DFT results

PBE gives a neutral tantalum vacancy (V_Ta) (site 2 of 2) in Ta3NbSi4C8 in I-4m2 (32-site supercell, all Δμ = 0 relative to the elemental phases) (remark: doubtful: it includes the strain energy of another functional's geometry) a formation enthalpy of 2.66 eV.

MACE-MPA-0 (machine-learned potential) gives a neutral oxygen vacancy (V_O) (4-fold site) in M'-yttrium orthotantalate in P2/c (24-site supercell, all Δμ = 0 relative to the elemental phases) a formation enthalpy of 6.25 eV.